Simulation summary

ordered HgS0.25Se0.75 (P-4m2) by PET-OMAD-S (machine-learned potential) → bulk modulus 52 GPa
ordered Cd0.25Hg0.25Zn0.5Te (Cm) by Stillinger-Weber (force field) → bulk modulus 48 GPa
NaLaTi2O6 (C2/m) by SevenNet-0 (machine-learned potential) → bulk modulus 65 GPa
Zr2TaSiC4 (P3m1) by PBEsol → bulk modulus 170 GPa
Cs2AuI (Fm-3m) by SevenNet-l3i5 (machine-learned potential) → bulk modulus 11 GPa
CuAu2In4 (R-3m) by PBEsol → bulk modulus 80 GPa
Pt2RhZn (Pmm2) by PBEsol → bulk modulus 239 GPa
Al8Si (I4/mmm) by PBEsol → bulk modulus 83 GPa
CaPtSn2Si (I4mm) by r2SCAN → bulk modulus 82 GPa
BeZnSi2SbP3 (P1) by PBEsol → bulk modulus 84 GPa
Sc6Lu2InS3 (C2/m) by PBEsol → bulk modulus 68 GPa
CrIn2SbO8 (Cmmm) by SevenNet-0 (machine-learned potential) → bulk modulus 145 GPa
PbBi2S4 (R-3m) by rVV10 → bulk modulus 41 GPa [expt.: PbBi2S4 (galenobismutite, Pnma): bulk modulus 51 GPa (single crystal, third-order Birch-Murnaghan fit to 20.9 GPa, X-ray diffraction under pressure)]
Cs4H3F (I4/mmm) by PBEsol → bulk modulus 13 GPa
CsRbK2OI2 (I4mm) by PBEsol → bulk modulus 13 GPa
Cu2CaGeS2Te2 (Fmm2) by SevenNet-l3i5 (machine-learned potential) → bulk modulus 45 GPa
VHfCN (P4/nmm) by MACE-MPA-0 (machine-learned potential) → bulk modulus 260 GPa
SrCa2AgN (P4/mmm) by PET-OMAD-S (machine-learned potential) → bulk modulus 46 GPa
Cd2GeO4 (cadmium orthogermanate) (I-42m) by HSE06 → bulk modulus 76 GPa
GeSi4C (Cm) by HSE06 → bulk modulus 118 GPa
Hf2CuNi (Amm2) by SevenNet-0 (machine-learned potential) → bulk modulus 124 GPa
MgAg2SiS4 (Pmn21) by r2SCAN → bulk modulus 60 GPa
Sr2Ir3Ge (R-3m) by PBEsol → bulk modulus 139 GPa
HfZr2Al (P4/mmm) by PBEsol → bulk modulus 110 GPa